{"formula": "Bi4TiBa4", "sg": "P-43n", "xc": "r2SCAN+rVV10", "formation enthalpy [eV atom⁻¹]": -1.0}
{"formula": "BaPd3S4", "sg": "Pm-3n", "xc": "r²SCAN", "formation enthalpy [eV atom⁻¹]": -0.8}
{"formula": "ZnCu6Si", "sg": "P-6m2", "xc": "r²SCAN", "formation enthalpy [eV atom⁻¹]": -0.1}
{"formula": "In3NaK2I6", "sg": "C2/m", "xc": "r2SCAN+rVV10", "formation enthalpy [eV atom⁻¹]": -1.0}
{"formula": "Zn6Cu5Ir", "sg": "Cmmm", "xc": "r²SCAN", "formation enthalpy [eV atom⁻¹]": -0.1}
{"formula": "Ba5As3H", "sg": "P63/mcm", "xc": "r2SCAN+rVV10", "formation enthalpy [eV atom⁻¹]": -1.3}
{"formula": "TaAgAl2", "sg": "P4/mmm", "xc": "r²SCAN", "formation enthalpy [eV atom⁻¹]": -0.1}
{"formula": "Li2CoC2O6", "sg": "P21/c", "xc": "r2SCAN+U", "formation enthalpy [eV atom⁻¹]": -1.8}
{"formula": "KCo(CO3)(PO4)", "sg": "P-1", "xc": "r2SCAN+U", "formation enthalpy [eV atom⁻¹]": -1.8}
{"formula": "ZrMnBa2Se5", "sg": "Cmc21", "xc": "r2SCAN+rVV10", "formation enthalpy [eV atom⁻¹]": -1.8}
{"formula": "BaBS3", "sg": "P1", "xc": "r2SCAN+rVV10", "formation enthalpy [eV atom⁻¹]": -1.3}
{"formula": "Ce7Li8Ge10", "sg": "Cmmm", "xc": "r²SCAN", "formation enthalpy [eV atom⁻¹]": -0.7}
{"formula": "CaSr6Ba12", "sg": "R-3", "xc": "r²SCAN", "formation enthalpy [eV atom⁻¹]": 0.0}
{"formula": "Ga2V8P", "sg": "C2/m", "xc": "r²SCAN", "formation enthalpy [eV atom⁻¹]": -0.3}
{"formula": "SnInSc6", "sg": "P4/mmm", "xc": "r²SCAN", "formation enthalpy [eV atom⁻¹]": -0.4}
{"formula": "Zn10ScCa", "sg": "Pmmm", "xc": "r²SCAN", "formation enthalpy [eV atom⁻¹]": -0.3}
{"formula": "ordered Mg0.5Cd0.5Ga2S4", "sg": "P-4", "xc": "r²SCAN", "formation enthalpy [eV atom⁻¹]": -1.0}
{"formula": "K2ZrTeSe2", "sg": "Cmcm", "xc": "r2SCAN+rVV10", "formation enthalpy [eV atom⁻¹]": -1.5}
{"formula": "CoFeHf", "sg": "Imma", "xc": "r²SCAN", "formation enthalpy [eV atom⁻¹]": -0.3}
{"formula": "IrCoS4", "sg": "P21/c", "xc": "r²SCAN", "formation enthalpy [eV atom⁻¹]": -0.5}
{"formula": "Sn3AlMg4Sr2", "sg": "P-4m2", "xc": "r²SCAN", "formation enthalpy [eV atom⁻¹]": -0.4}
{"formula": "SmRh6Ge4", "sg": "P-6m2", "xc": "r²SCAN", "formation enthalpy [eV atom⁻¹]": -0.8}
{"formula": "ScLaSi", "sg": "P4/nmm", "xc": "r²SCAN", "formation enthalpy [eV atom⁻¹]": -0.7}
{"formula": "C14H14ClNO5", "sg": "P21", "xc": "r2SCAN+rVV10", "formation enthalpy [eV atom⁻¹]": -0.3}
{"formula": "Ti4MnN5", "sg": "I4/mmm", "xc": "r²SCAN", "formation enthalpy [eV atom⁻¹]": -1.7}
{"formula": "Pa5LiSe8", "sg": "I-4", "xc": "r²SCAN", "formation enthalpy [eV atom⁻¹]": -1.5}
{"formula": "BaSi6", "sg": "Cmcm", "xc": "r²SCAN", "formation enthalpy [eV atom⁻¹]": -0.1}
{"formula": "PdPBr3", "sg": "C2/m", "xc": "r2SCAN+rVV10", "formation enthalpy [eV atom⁻¹]": -0.4}
{"formula": "Ir2Mg3Ca4", "sg": "C2/m", "xc": "r²SCAN", "formation enthalpy [eV atom⁻¹]": -0.3}
{"formula": "CuCdCr4S8", "sg": "F-43m", "xc": "r²SCAN", "formation enthalpy [eV atom⁻¹]": -0.9}
{"formula": "In3PtPd12", "sg": "P4/mmm", "xc": "r²SCAN", "formation enthalpy [eV atom⁻¹]": -0.4}
{"formula": "PtMg2Ac", "sg": "Cmcm", "xc": "r²SCAN", "formation enthalpy [eV atom⁻¹]": -0.7}